r2SCAN with HSE06 band edges gives a selenium-for-sulfur substitution (Se_S) in cobalt sulfarsenide (space group Pmn21, no. 31) (under the most favorable growth conditions for the defect) an E_f(q = 0, EF = E_VBM) of 0.05 eV.
DFT-r2SCAN gives the (001) surface of Mg17GaAl11 (space group Cm) (ending in half a plane of Mg over 2 Al, Mg, 2 Mg, Mg and GaAl2) a vacuum work function of 3.81 eV.
DFT-r2SCAN predicts that TaW(100) surface (space group Cm, no. 8) (top layer 2 Ta, then 2 W) has a vacuum work function of 4.10 eV.
DFT-r2SCAN gives As2BaCu2(001) surface (space group I4/mmm, no. 139) (top layer half a plane of Ba, then As) a vacuum work function of 1.69 eV.
DFT-r2SCAN predicts that a random solid solution of Cu3V1.5P0.5O8 (space group P-1, no. 2) has a mean atomic volume of 11.7 Å^3/atom.
DFT-HSE06 predicts that Cu2Fe2Ge4O13(100) surface (space group P21/m, no. 11) (top layer O, then half a plane of Ge, 2 O, half a plane of Ge, half a plane of Ge and Ge, from the bulk band edges) has an ionization potential (IP) of 8.55 eV.
DFT-r2SCAN gives Ho2NiSn6(110) surface (space group Cmmm, no. 65) (top layer Sn, then Ho) a surface formation energy of 0.95 J m⁻².
r2SCAN+rVV10 with HSE06 band edges predicts that interstitial Zn in ZnBr2 (space group I41/acd) (in the growth that favours it most) (remark: further charges may be stable) has a ΔHf (EF = E_VBM + Eg/2) of 1.70 eV.